Formula  Space group  Theory  Si 3p orbital occupancy per atom  Si 3p-band center vs. VBM (occupied states) [eV]  I 5p orbital occupancy per atom  I 5p-band center vs. VBM (occupied states) [eV]
Sr5Si2I2  #64  r2SCAN+rVV10  4.4  -1.22  5.7  -5.27